CrNb2Se4 (C2/m) by BLYP (remark: doubtful) → density of electronic states g(E) within roughly 0.2 eV on either side of the Fermi level 1.069 states/eV per atom
Ni6GaAl (P4/mmm) by WC → density of electronic states g(E) within roughly 0.2 eV on either side of the Fermi level 0.927 states/eV per atom, spin polarisation in the vicinity of the Fermi level -34.56 %, highest spin magnetic moment among all atomic sites 0.234 μB
Ba2FeNbO6 (P4/mmm), -1.6% biaxial strain in the (110) plane by AM05 → density of electronic states g(E) within roughly 0.2 eV on either side of the Fermi level 0.269 states/eV per atom, spin polarisation in the vicinity of the Fermi level -36.55 %, highest spin magnetic moment among all atomic sites 3.189 μB
Si3GeSn2 (P3m1) by SCAN → density of electronic states g(E) within roughly 0.2 eV on either side of the Fermi level 0.228 states/eV per atom
Sn8AuSb (C222), +1.5% biaxial strain in the (001) plane by PBEsol → density of electronic states g(E) within roughly 0.2 eV on either side of the Fermi level 0.462 states/eV per atom, strain energy per atom 2.910 meV per atom, direction-averaged in-plane stress σip (positive for tension) 1.020 GPa
RuNiGe4 (R-3m) by LDA → density of electronic states g(E) within roughly 0.2 eV on either side of the Fermi level 0.497 states/eV per atom
SnGa3 (Cm) by PBEsol → density of electronic states g(E) within roughly 0.2 eV on either side of the Fermi level 0.276 states/eV per atom
SrBaSi4 (I-4m2), -1.5% biaxial strain in the (001) plane by PBEsol → density of electronic states g(E) within roughly 0.2 eV on either side of the Fermi level 0.281 states/eV per atom, strain energy per atom 3.838 meV per atom, direction-averaged in-plane stress σip (positive for tension) -1.785 GPa
Co6MoTa (P4/mmm) by PBEsol → density of electronic states g(E) within roughly 0.2 eV on either side of the Fermi level 1.032 states/eV per atom, highest spin magnetic moment among all atomic sites 0.012 μB
Hf2BiKSe6 (P4/mmm) by PBE (remark: doubtful) → density of electronic states g(E) within roughly 0.2 eV on either side of the Fermi level 0.114 states/eV per atom
1T-TiTe2 by MS2 → density of electronic states g(E) within roughly 0.2 eV on either side of the Fermi level 0.421 states/eV per atom, average vF 4.871 10⁵ m/s
NbZrSiN (R3m) by LDA → density of electronic states g(E) within roughly 0.2 eV on either side of the Fermi level 0.380 states/eV per atom, average vF 4.233 10⁵ m/s
Co4Ir2TaW (Amm2) by PBEsol → density of electronic states g(E) within roughly 0.2 eV on either side of the Fermi level 0.777 states/eV per atom, spin polarisation in the vicinity of the Fermi level 4.79 %, highest spin magnetic moment among all atomic sites 0.206 μB
BiNbCl (P3m1) by vdW-DF2 → density of electronic states g(E) within roughly 0.2 eV on either side of the Fermi level 0.736 states/eV per atom, average vF 3.550 10⁵ m/s
Sn2Cu2La (P4/nmm), +4.5% uniaxial strain along [001] by PBE (remark: doubtful: the k-mesh, or the interpolation on it, may be too coarse) → density of electronic states g(E) within roughly 0.2 eV on either side of the Fermi level 0.396 states/eV per atom
TiZrHf2N4 (Cmmm), +5.4% shear strain between [001] and [010] by PW91 → density of electronic states g(E) within roughly 0.2 eV on either side of the Fermi level 0.361 states/eV per atom
Sn3Si (P3m1), -2.25% uniaxial strain along [0001], other dimensions held by PBEsol → density of electronic states g(E) within roughly 0.2 eV on either side of the Fermi level 0.092 states/eV per atom, strain energy per atom 5.416 meV per atom, uniaxial stress (tension positive) -2.560 GPa
Ga2B3N4As (R3m) by PBE+D3(BJ) → density of electronic states g(E) within roughly 0.2 eV on either side of the Fermi level 0.135 states/eV per atom
AgRu2Ta (Fm-3m) by rSCAN → density of electronic states g(E) within roughly 0.2 eV on either side of the Fermi level 1.363 states/eV per atom, average vF 2.861 10⁵ m/s
Ni6PtFe (Pmm2), +2% biaxial strain in the (010) plane by PBE → density of electronic states g(E) within roughly 0.2 eV on either side of the Fermi level 1.277 states/eV per atom, spin polarisation in the vicinity of the Fermi level -71.81 %, highest spin magnetic moment among all atomic sites 2.942 μB
HfWN2 (P3m1) by PBE → density of electronic states g(E) within roughly 0.2 eV on either side of the Fermi level 0.253 states/eV per atom, average vF 2.323 10⁵ m/s
NiCu2Co (Cmmm) by revPBE → density of electronic states g(E) within roughly 0.2 eV on either side of the Fermi level 1.220 states/eV per atom, average vF 2.406 10⁵ m/s, spin polarisation in the vicinity of the Fermi level -66.71 %, highest spin magnetic moment among all atomic sites 1.715 μB
Nb2CP MAX phase by WC → density of electronic states g(E) within roughly 0.2 eV on either side of the Fermi level 0.325 states/eV per atom
Nb2TaC3 (Immm), +0.5% biaxial strain in the (001) plane by PBE → density of electronic states g(E) within roughly 0.2 eV on either side of the Fermi level 0.344 states/eV per atom, strain energy per atom 1.112 meV per atom, direction-averaged in-plane stress σip (positive for tension) 3.203 GPa
V3CdN (Pm-3m) by PBE (remark: doubtful) → density of electronic states g(E) within roughly 0.2 eV on either side of the Fermi level 1.252 states/eV per atom
NbMoN2 (P-6m2) by PBEsol → density of electronic states g(E) within roughly 0.2 eV on either side of the Fermi level 0.454 states/eV per atom, average vF 3.886 10⁵ m/s
PtCoSi2 (P21) by revPBE → density of electronic states g(E) within roughly 0.2 eV on either side of the Fermi level 0.393 states/eV per atom
hcp Cd (P63/mmc), at 3 GPa by r2SCAN → density of electronic states g(E) within roughly 0.2 eV on either side of the Fermi level 0.203 states/eV per atom, average vF 14.93 10⁵ m/s
TaNi3Cu3Ga (Pmmm), at 8 GPa by optB88-vdW → density of electronic states g(E) within roughly 0.2 eV on either side of the Fermi level 0.957 states/eV per atom
SnCuO2, isolated sheet, +2% uniaxial strain along a shortest lattice vector by PBEsol (remark: doubtful) → density of electronic states g(E) within roughly 0.2 eV on either side of the Fermi level 0.235 states/eV per atom, strain energy per atom 2.322 meV per atom, uniaxial stress as force per unit width (positive for tension) 1.097 N/m
MnTaB2 (Amm2) by optB88-vdW → density of electronic states g(E) within roughly 0.2 eV on either side of the Fermi level 0.556 states/eV per atom, average vF 3.034 10⁵ m/s, spin polarisation in the vicinity of the Fermi level 34.82 %, highest spin magnetic moment among all atomic sites 1.663 μB
WN (P63mc), +3% biaxial strain in the (0001) plane by LDA → density of electronic states g(E) within roughly 0.2 eV on either side of the Fermi level 0.750 states/eV per atom, average vF 3.537 10⁵ m/s